polar orthorhombic (Pca21) Hf0.5Zr0.5O2 with Gd on 3.12% of the cation sites, Sc on 3.12% of the cation sites and compensating vacancies on 1.56% of the O sites (stress-free, one quasi-random Hf15Zr15GdScO63 cell, lowest unconstrained path found for polarization reversal in 32 formula units) was studied in HSE06 on r2SCAN+rVV10 geometries (remark: not checked against measurements), where its polarization switching barrier equals 36.0 meV per formula unit. Within DFT-r2SCAN, wz-AlN with a cation-site La concentration of 8.33% ((0001)-oriented film at +1% epitaxial strain, biaxial, one Al$_{44}$La$_{4}$N$_{48}$ special quasirandom structure, uniform switching through the hexagonal layered (h-BN-type) phase) (remark: not checked against measurements) is found to have a polarization switching barrier of 385.3 meV per formula unit, an end-point energy difference of the switching path (final minus initial) at fixed dopant arrangement of 1.1 meV per formula unit and a spontaneous polarization P$_{s}$ (half the switched charge along c) of 122.4 μC/cm². HfO$_{2}$:Sn (Pca2₁, Sn on 18.8% of cation sites) (fully relaxed, one Hf$_{26}$Sn$_{6}$O$_{64}$ SQS, uniform switching through the tetragonal P4_2/nmc structure) was studied in DFT (LDA) (remark: not checked against measurements; the tetragonal structure is distorted), where its polarization switching barrier equals 65.5 meV per formula unit, its end-point energy difference of the switching path (final minus initial) at fixed dopant arrangement equals 1.1 meV per formula unit and its spontaneous polarization P$_{s}$ (half the switched charge along c) equals 52.3 μC/cm². Within DFT-r2SCAN, beryllium-doped Hf$_{0.5}$Zr$_{0.5}$O$_{2}$ in the polar Pca2_1 phase, Be on 3.12% of cation sites with compensating V_O on 1.56% of O sites (no applied stress, Zr$_{16}$Hf$_{15}$BeO$_{63}$ quasirandom supercell (one configuration), homogeneous reversal via polar-spacer layer interchange) (remark: not checked against measurements; another path to the same state is lower) is found to have a polarization switching barrier of 72.1 meV per formula unit.